Computed values

formula  space group  case  method  remark  result
niobium disilicide (NbSi₂)  P6₂22, hexagonal  rhenium interstitial defect (Reᵢ)  RPBE on r2SCAN geometries  not checked against measurements  Re defect formation energy (reference: elemental bulk Re) 3.76 eV
bare monoclinic HfO2(001)  -  F atom (bonded to Hf of the surface) of reacted MoF6 (split into F4Mo (on Hf and O) and 2 × F (on Hf)), coverage 0.95 per nm²  r2SCAN+rVV10  the surface is metastable, as it has a lower form; other products may be lower  length of the F-Hf bond to the substrate 1.93 Å; vertical distance above the highest heavy atom of the adsorbate-free surface 1.1 Å
wurtzite aluminum nitride  P6₃mc, hexagonal  germanium-hydrogen pair (Ge_Al–Hᵢ), charge +1, spin 1/2, about Cs symmetry, nucleus: Ge with 4 N at 1.87 Å, part of the defect, 2.52 Å from the atom with the most spin  r2SCAN on HSE06 geometries  this charge is never the stable one  ⁷³Ge quadrupolar coupling constant -3.68 MHz; atomic spin population (Voronoi partitioning) 0.001 electrons
Li-Si codoped zincblende AlN with 2.08% and 4.17% of the cations replaced, respectively  -  σ = 0, single SQS configuration, Al₄₅Si₂LiN₄₈  r2SCAN+rVV10  not checked against measurements  total energy difference with respect to the wurtzite phase 55.9 meV per formula unit
H_i defect in amorphous In-W oxide, cation ratio In:W = 14:1  -  -  r2SCAN meta-GGA  a learned potential made the glass; probably too shallow; leaves out levels buried in the valence band  site-to-site spread (SD) of the occupied H Kohn-Sham eigenvalue, charge state -1 0.16 eV
splitting of surface-bound Si₂Cl₆ into surface-bound SiCl₂SiCl₃ and Cl on the Co/Si-terminated (100) face of CoSi already carrying 13.7 adsorbed silicon atoms per square nanometer  -  slab area 1.17 × 10⁻¹⁴ cm² per cell  optB88-vdW//rev-vdW-DF2  the same calculation in rev-vdW-DF2 missed its lab check on clean surfaces' barriers  forward barrier Ea,fwd, referenced to the adsorbed reactant 0.43 eV; TS energy vs. gas-phase reactant -0.36 eV
reaction SiHCl₃* → SiHCl₂* + Cl* on Si-terminated CoSi₂(111) precovered with 9.0 Cl per nm²  -  slab area 1.12 × 10⁻¹⁴ cm² per cell  optB88-vdW//rev-vdW-DF2  the same calculation in rev-vdW-DF2 missed its lab check on clean surfaces' barriers; the surface itself rearranges; the barrier may be too high, as the path starts above the reactants' lowest state; the saddle has no imaginary mode on a rigid slab; may include a further rebuilding of the surface; the saddle is mainly another motion than the bond's breaking  forward barrier Ea,fwd, referenced to the adsorbed reactant 3.80 eV
gas-phase dissociative electron attachment e⁻ + Pt(C2Me2)(CO)2 → Pt(CO)2⁻ + MeC≡CMe  -  C2Me2: 2-butyne  r2SCAN-D4//ωB97X-D3(BJ)  not checked against measurements  thermochemical reaction threshold ΔE(0 K) 0.27 eV
α-quartz germanium oxide  P3₁21, trigonal  nitrogen-phosphorus pair (N_O–P_Ge), charge 0, C1 symmetry, local vibrational mode: the 6th highest of 7, in a phonon gap  r2SCAN meta-GGA  its lab check passed, but had no case like this  mode frequency (harmonic) 414 cm^-1; harmonic frequency ω with nitrogen-15 substituted for the defect's nitrogen-14 atom 412 cm^-1
ordered Hf₀.₅Zr₀.₅O₂  Pc, monoclinic  carbon-scandium pair (C_O–Sc_Hf), ordered alloy, lowest-energy configuration for each charge state  DD-r2SCAN  not checked against measurements  relaxation volume at charge -1, Fermi level at the top of the valence band 7.0 Å3; relaxation volume for q = -1, EF at the CBM 4.9 Å3; biaxial strain coefficient of the formation energy ((001) plane, tensile strain positive) in charge state -1, Fermi energy at the valence-band maximum -70 meV/%; formation energy strain slope, uniaxial tension ∥ [100], q = -1, EF − E_VBM = 0 90 meV/%
bare RuAl(110) surface  -  surface Al atom (bonded to 6 Ru and 2 Al, and to C and Pt of the adsorbate; 0.2 Å above the adsorbate-free surface's top heavy atom) beside intact adsorbed Pt(MeCp)Me3, surface coverage 1.00 nm⁻²  r2SCAN ΔSCF on r2SCAN+rVV10 geometries  its lab check passed, but had no case like this; partly dissociated, with a bond stretched by over 18%; at best metastable, as a reacted form is lower  Al 2p3/2 binding energy shift relative to the substrate peak 0.87 eV; Al 2p3/2 BE shift from the substrate line (initial-state part only) 0.94 eV; relaxation contribution to the Al 2p3/2 chemical shift with respect to the substrate peak -0.07 eV
amorphous SiO2 with 1.4 free OH per nm²  -  etch step (*O)2Si(OH)2 + H2O(g) → (*O)Si(OH)3 + *OH (H2O breaking the Si-O back bond; once the site has reacted with 1 H2O), at the Si that starts bonded to O at 1.61, O at 1.63, O at 1.63 and O at 1.64 Å, whose 1.61 Å bond breaks, 1.45 nm² cell  transition-state theory on rev-vdW-DF2//r2SCAN+rVV10  r2SCAN+rVV10 missed its lab check on barriers; one patch of a glass that a learned potential made; one site of one small amorphous model; the surface is metastable, as it has a lower form  log base 10 of the number of barrier crossings per second per open site from the gas at 25 °C and 1 Torr -12.7; log base 10 of the number of barrier crossings per second per open site from the gas at 250 °C and 1 Torr -6.7; log base 10 of the number of barrier crossings per second per open site from the gas at 600 °C and 1 Torr -3.3; log10 of the rate constant in s⁻¹ for reaction from the adsorbed state at 25 °C -12.7; log10 of the rate constant in s⁻¹ for reaction from the adsorbed state at 250 °C -2.2; log10 of the rate constant in s⁻¹ for reaction from the adsorbed state at 600 °C 3.3
amorphous In-Ga-Zn-O (In:Ga:Zn = 2:3:1)  -  H atom (neighbours Ga at 1.67 Å (which has 3 O), Zn at 1.69 Å (3 O); nearest O at 2.55 and 2.55 Å) at interstitial H (charge -1; as H on metal; nearest metals Ga at 1.7 Å, Zn at 1.7 Å, Ga at 2.5 Å, In at 3.5 Å and In at 3.6 Å)  LAK on r2SCAN geometries  such values missed their lab check, which had only other elements; a learned potential made the glass; usually not the lowest form at this charge; includes a lasting rearrangement of the glass  ²H quadrupole coupling constant C_Q 0.083 MHz; asymmetry parameter η of the electric field gradient tensor 0.27
hydroxylated wurtzite ZnO(10-10), with 3.0 terminal OH, 3.0 bridging OH and 3.0 H2O per nm²  -  reaction O-H* + InMe3 → O-InMe2* + CH4 (first ligand exchange), 1.34 nm² cell  r2SCAN+rVV10  not checked against measurements  reaction energy ΔE, separated reactants → separated products -2.15 eV; reaction energy from separated reactants to adsorbed products, before desorption -2.40 eV; desorption energy E_des (gaseous product) 0.25 eV
aluminium phosphide (AlP)  F4̄3m, cubic  tensile axis ∥ [111], all other σij = 0  HSE06 on r2SCAN geometries  on a coarse k-mesh that may miss the band edges  band gap at the r2SCAN maximum stress 1.51 eV
Ir(cyclo[C(CH₂)CHCHCHCH])* → Ir* + cyclo[C(CH₂)CHCHCHCH]* on Ir(211) with 3.7 O/nm² preadsorbed  -  slab area 1.09 × 10⁻¹⁴ cm² per cell  harmonic transition-state theory on rev-vdW-DF2  this method missed its lab check on clean surfaces' barriers; the barrier may be far too high, as the path may not begin at the reactant's lowest pose; the layer rearranges into a higher form than its reference, and a lower one may exist; DFT didn't follow the whole path  log₁₀ of the forward rate constant kf (s⁻¹) at 200 °C -5.4; log₁₀ of the forward rate constant kf (s⁻¹) at 300 °C -2.3; log₁₀ of the forward rate constant kf (s⁻¹) at 400 °C -0.1; lg(k_rev/s⁻¹) at 300 °C, site-normalised, unit coverages 1.7